{"formula": "VTaC2", "sg": "P4/mmm", "xc": "r2SCAN", "lowest ω_opt(Γ) (< 0 if imaginary) [cm-1]": 202.6}
{"formula": "1T-titanium(IV) selenide", "case": "-3.6% equibiaxial strain in (0001)", "xc": "LDA", "lowest ω_opt(Γ) (< 0 if imaginary) [cm-1]": 144.0}
{"formula": "monoclinic Hf2ZrTiSi4", "sg": "Pm, monoclinic", "xc": "PET-OMAD-S (machine-learned potential)", "lowest ω_opt(Γ) (< 0 if imaginary) [cm-1]": 110.5}
{"formula": "hexagonal TiSiC2", "sg": "P6_3mc, hexagonal", "xc": "LDA", "lowest ω_opt(Γ) (< 0 if imaginary) [cm-1]": 73.37}
{"formula": "rhombohedral ScAlN2", "sg": "R-3m, rhombohedral", "xc": "r²SCAN+D3(BJ)-ATM", "lowest ω_opt(Γ) (< 0 if imaginary) [cm-1]": 224.4, "average high-frequency dielectric constant": 7.127}
{"formula": "tetragonal InGaB2N4", "sg": "P-42m, tetragonal", "xc": "SevenNet-l3i5+D3(BJ) (machine-learned potential)", "lowest ω_opt(Γ) (< 0 if imaginary) [cm-1]": 165.0}
{"formula": "trigonal Ta3Nb2VN6", "sg": "P3, trigonal", "xc": "MACE-MPA-0 (machine-learned potential)", "lowest ω_opt(Γ) (< 0 if imaginary) [cm-1]": 83.85}
{"formula": "orthorhombic Ge3Si5", "sg": "Cmm2, orthorhombic", "case": "+1.6% [010] uniaxial strain", "xc": "PBEsol", "lowest ω_opt(Γ) (< 0 if imaginary) [cm-1]": 85.51}
{"formula": "trigonal Ni2NCl", "sg": "P3m1, trigonal", "xc": "PET-OMat-S (machine-learned potential)", "lowest ω_opt(Γ) (< 0 if imaginary) [cm-1]": -59.99}
{"formula": "FeZn5Te6", "sg": "P3m1", "xc": "PET-OMat-S (machine-learned potential)", "lowest ω_opt(Γ) (< 0 if imaginary) [cm-1]": 22.03}
{"formula": "cubic zirconium(IV) selenide", "sg": "Fm-3m, cubic", "xc": "rev-vdW-DF2", "lowest ω_opt(Γ) (< 0 if imaginary) [cm-1]": 119.6}
{"formula": "cubic CdZn3S4", "sg": "P-43m, cubic", "xc": "PBEsol", "lowest ω_opt(Γ) (< 0 if imaginary) [cm-1]": 68.07, "average high-frequency dielectric constant": 6.173, "directionally averaged long-wavelength refractive index": 2.485, "linear birefringence (e-ray index minus o-ray index)": 0.000}
{"formula": "Ga2AlN2As", "sg": "P3m1", "xc": "MACE-MPA-0 (machine-learned potential)", "lowest ω_opt(Γ) (< 0 if imaginary) [cm-1]": 43.10}
{"formula": "TaWMoAs3", "sg": "P3m1", "xc": "PET-OMAD-S (machine-learned potential)", "lowest ω_opt(Γ) (< 0 if imaginary) [cm-1]": 104.8}
{"formula": "V6BC3", "sg": "Amm2", "xc": "PET-OMAD-S (machine-learned potential)", "lowest ω_opt(Γ) (< 0 if imaginary) [cm-1]": 237.2}
{"formula": "orthorhombic W3Re", "sg": "Immm, orthorhombic", "case": "+1.5% [001] uniaxial strain", "xc": "EAM (force field)", "lowest ω_opt(Γ) (< 0 if imaginary) [cm-1]": 111.5}
{"formula": "3C-gallium monophosphide", "case": "-2% [110] uniaxial strain", "xc": "GFN1-xTB (tight binding)", "lowest ω_opt(Γ) (< 0 if imaginary) [cm-1]": 301.1}
{"formula": "Co2Pd", "sg": "P-3m1", "xc": "PBEsol", "lowest ω_opt(Γ) (< 0 if imaginary) [cm-1]": 98.96}
{"formula": "dhcp cobalt metal", "xc": "vdW-DF-cx", "lowest ω_opt(Γ) (< 0 if imaginary) [cm-1]": 114.2}
{"formula": "trigonal Hg3STe2", "sg": "P3m1, trigonal", "case": "+0.75% [0001] uniaxial strain", "xc": "PBEsol", "lowest ω_opt(Γ) (< 0 if imaginary) [cm-1]": 18.49}
{"formula": "cubic perovskite CsCdF3", "sg": "Pm-3m", "xc": "SevenNet-0 (machine-learned potential)", "lowest ω_opt(Γ) (< 0 if imaginary) [cm-1]": 70.37}
{"formula": "MoSeTe", "sg": "P-3m1", "case": "-1.2% biaxial strain in the (0001) plane", "xc": "PBE+D3(BJ)", "lowest ω_opt(Γ) (< 0 if imaginary) [cm-1]": 31.67}
{"formula": "hexagonal WSi2", "sg": "P6222", "xc": "PET-OMat-S (machine-learned potential)", "lowest ω_opt(Γ) (< 0 if imaginary) [cm-1]": 137.7}
{"formula": "tetragonal RuPt", "sg": "P4/mmm, tetragonal", "case": "+0.8% equibiaxial strain in (001)", "xc": "r2SCAN", "lowest ω_opt(Γ) (< 0 if imaginary) [cm-1]": 157.0}
{"formula": "cubic trimagnesium diarsenide", "sg": "Pn-3m, cubic", "case": "+0.8% equibiaxial strain in (001)", "xc": "LDA", "lowest ω_opt(Γ) (< 0 if imaginary) [cm-1]": -59.30}
{"formula": "ZnTe", "sg": "F-43m", "case": "+3% biaxial strain in the (001) plane, other dimensions held", "xc": "bond-order (force field)", "lowest ω_opt(Γ) (< 0 if imaginary) [cm-1]": 223.5}
{"formula": "CrMoO6", "sg": "P4mm", "xc": "PET-OMAD-S (machine-learned potential)", "lowest ω_opt(Γ) (< 0 if imaginary) [cm-1]": -171.6}
{"formula": "trigonal InGaAs2", "sg": "P3m1, trigonal", "case": "-0.75% equibiaxial strain in (11-20)", "xc": "PET-MAD-S 1.6 (machine-learned potential)", "lowest ω_opt(Γ) (< 0 if imaginary) [cm-1]": 52.50}
{"formula": "germanium(II) selenide", "case": "2D slab, both in-plane lattice constants changed by +1.5%", "xc": "PBE", "lowest ω_opt(Γ) (< 0 if imaginary) [cm-1]": 68.02}
{"formula": "AuCu3-type ThSn3", "sg": "Pm-3m", "case": "-3% biaxial strain in the (001) plane, other dimensions held", "xc": "PBEsol", "lowest ω_opt(Γ) (< 0 if imaginary) [cm-1]": 84.97}
{"formula": "Ni3Sn", "sg": "Fm-3m", "xc": "PBE", "lowest ω_opt(Γ) (< 0 if imaginary) [cm-1]": 148.1}
{"formula": "tetragonal InPS4", "sg": "I-4, tetragonal", "case": "+2% equibiaxial strain in (001)", "xc": "PBE", "lowest ω_opt(Γ) (< 0 if imaginary) [cm-1]": 74.98, "average high-frequency dielectric constant": 5.267, "directionally averaged long-wavelength refractive index": 2.295, "linear birefringence (e-ray index minus o-ray index)": 0.058, "experiment": "unstrained InPS4 (I-4): refractive index 2.4518 (at 577 nm, along c)"}